First-principles data

Within DFT-r2SCAN, a Ga atom (neighbours O at 1.79, 1.86, 1.91 and 1.92 Å; nearest metal Zn at 2.84 Å) in low-density non-crystalline InGaZnO₄ (mass density 5.53 g/cm³) (sample 6, generated by quenching, no defect introduced) (remark: not checked against measurements; a learned potential made the glass) is found to have an initial-state Ga 1s binding-energy shift (relative to its element's mean in the defect-free film) of 0.27 eV.